DFT results

| Formula | Space group | Case | Functional | Remark | Result |
|---|---|---|---|---|---|
| Na2LiIrO4 | P2/m | - | DFT (r2SCAN) | - | field gradient's asymmetry (Li) 0.62; field gradient Vzz (Ir) -14.0 ×10²¹ V/m²; field gradient's asymmetry (Ir) 0.51 |
| BaIrSn2 | Cmcm | - | DFT (r2SCAN) | - | quadrupole coupling size (Ir) 199 MHz; highest NQR line (Ir) 114 MHz |
| Sc3RuPt2Ga3 | P-62m | - | DFT (r2SCAN) | - | field gradient Vzz (Pt) 39.3 ×10²¹ V/m²; field gradient's asymmetry (Pt) 0.00 |
| half-Heusler TiRhSb | - | conduction-band electrons | HSE06 + spin-orbit coupling | - | Seebeck coefficient at 600 K (doping 1e+18 per cm³) -802 μV/K; Seebeck coefficient at 600 K (doping 1e+19 per cm³) -604 μV/K; Seebeck coefficient at 600 K (doping 1e+20 per cm³) -407 μV/K; Seebeck coefficient at 600 K (doping 1e+21 per cm³) -218 μV/K |
| Ba8PtAg2Au | P2/m | - | DFT (r2SCAN) | - | field gradient Vzz (Pt) 3.14 ×10²¹ V/m²; field gradient's asymmetry (Pt) 0.43; field gradient Vzz (Au) 3.47 ×10²¹ V/m²; field gradient's asymmetry (Au) 0.92 |
| Hf2CoAl3 | P63/mmc | - | r2SCAN + spin-orbit coupling | - | orbital moments (spins along c, Hf) -0.018 μB; orbital moments (spins along a, Hf) -0.027 μB |
| CrPt9In2 | P4/mmm | - | DFT (r2SCAN) | - | field gradient Vzz (Cr) 1.69 ×10²¹ V/m²; quadrupole coupling size (Cr) 6.12 MHz; highest NQR line (Cr) 3.06 MHz |
| IrTe2/MoTe2 monolayer junction | - | - | r2SCAN+rVV10 | - | unrelaxed work of separation 0.362 J/m² |
| BaLa2Rh | R-3m | - | DFT (r2SCAN) | - | field gradient Vzz (Rh) -2.38 ×10²¹ V/m²; field gradient's asymmetry (Rh) 0.00 |
| Ca8IrAu2 | Cm | - | DFT (r2SCAN) | - | field gradient Vzz (Ir) 4.92 ×10²¹ V/m²; field gradient's asymmetry (Ir) 0.90; quadrupole coupling size (Ir) 97.1 MHz; highest NQR line (Ir) 54.8 MHz; field gradient Vzz (Au) -18.1 ×10²¹ V/m²; field gradient's asymmetry (Au) 0.77 |
| FeRh4Ge2 | R-3m | - | r2SCAN + spin-orbit coupling | - | orbital moments (spins along c, Fe) 0.058 μB; orbital moments (spins along a, Fe) 0.051 μB |
| Y2CoAu | P4/mmm | - | DFT (r2SCAN) | - | field gradient Vzz (Co) 1.38 ×10²¹ V/m²; quadrupole coupling size (Co) 14.0 MHz; highest NQR line (Co) 3.01 MHz |
| Lu2WO6 | P212121 | Nb on the W site, growth conditions giving the lowest defect formation energy | r2SCAN with HSE06 band edges | - | formation energy with Fermi level in mid gap 0.76 eV |
| GdOs2Si2 | I4/mmm | - | DFT (r2SCAN) | - | quadrupole coupling size (Os) 387 MHz; highest NQR line (Os) 193 MHz |
| FeSi-type osmium monosilicide | P213 | - | DFT (r2SCAN) | - | field gradient Vzz (Os) 24.6 ×10²¹ V/m²; field gradient's asymmetry (Os) 0.00; quadrupole coupling size (Os) 511 MHz; highest NQR line (Os) 256 MHz |
| lanthanum orthoantimonate (LaSbO4) | P21/c | W on the Sb site | r2SCAN with HSE06 band edges | further charges may be stable | zero phonon line (hole capture at charge -1) 3.91 eV; relaxation energy (hole capture at charge -1) 1.87 eV; mean phonon energy (hole capture at charge -1) 40 meV; lower bound on the Huang Rhys factor (hole capture at charge -1) 46.4; classical barrier to nonradiative capture (hole capture at charge -1) 0.56 eV; emission peak if radiative (hole capture at charge -1) 2.04 eV |
| Mo6Co7 | R-3m | - | r2SCAN + spin-orbit coupling | - | magnetic anisotropy constant -1.47 MJ/m³; magnetic anisotropy energy -0.22 meV per magnetic atom |
| Ba6AuP2 | C2/m | 197Au nuclear gamma resonance (NGR) spectrum | r2SCAN+rVV10 | - | quadrupole splitting (Au) 1.99 mm/s; field gradient Vzz (Au) 18.5 ×10²¹ V/m²; field gradient's asymmetry (Au) 0.28 |
| MnAuSb2 | Pm | - | r2SCAN + spin-orbit coupling | - | orbital moments (spins along [0.30 0 1], Mn) 0.031 μB; orbital moments (spins along [1 0 0.02], Mn) 0.013 μB |
| PdGeS3 | C2/m | - | r2SCAN + spin-orbit coupling | The undoped crystal's own electrons and holes change the coefficient by 10 μV/K or more up to 10¹⁸ per cm³ at 900 K, and the second set's often at heavier doping and lower temperature too. Those values hang on the gap, and on giving electrons and holes the same relaxation time. r2SCAN usually makes a gap too narrow. HSE06 gives these bands a gap of 2.22 eV | undoped conductivity over relaxation time (best conducting, 600 K) 2.8e-05 ×10¹⁸ per Ω m s; undoped conductivity over relaxation time (second, 600 K) 2.1e-05 ×10¹⁸ per Ω m s |
| Hf3RhIr2Al3 | P-62m | - | DFT (r2SCAN) | - | field gradient Vzz (Hf) 15.1 ×10²¹ V/m²; field gradient's asymmetry (Hf) 0.03; quadrupole coupling size (Hf) 1234 MHz; highest NQR line (Hf) 264 MHz |
| LaCr2Si2C | P4/mmm | - | DFT (r2SCAN) | - | Curie Weiss temperature 336 K |
| BaAuAl2Si | I4mm | - | DFT (r2SCAN) | - | field gradient Vzz (Si) -0.17 ×10²¹ V/m² |
| F-43m InP(110) on C2/m BiSe2(100) | - | - | r2SCAN+rVV10 with HSE06 band edges | - | valence offset (film less substrate) -0.45 eV; conduction offset (film less substrate) 0.23 eV |